Computed values

hybrid DFT (HSE06) predicts that NaCu6InO8 (Pm-3) has a sizes of the largest moments within atomic spheres (Cu) of 0.68 μB.
r²SCAN+rVV10 shifted to the HSE06 gap predicts that Rb2PdS2 (Immm) has a calculated onset above band gap of 0.64 eV, an onset of direct absorption at 10 per μm of 3.28 eV, a direct absorption at 589 nm of 0.00 per μm and an efficiency of an ideal solar cell 0.5 μm thick by direct absorption of 3.9 %.
DFT (r2SCAN) predicts that Co3Pt (Pmmm) has a mean interband ε2 from 800 to 2500 nm of 52.
DFT (r2SCAN) gives Ti2RhGe2 (C2/m) a states at the Fermi level per eV per atom of its element (Ti 3d) of 1.22, a states at the Fermi level per eV per atom of its element (Rh 4d) of 0.55, a states at the Fermi level per eV per atom of its element (Ge 4s) of 0.010 and a states at the Fermi level per eV per atom of its element (Ge 4p) of 0.15.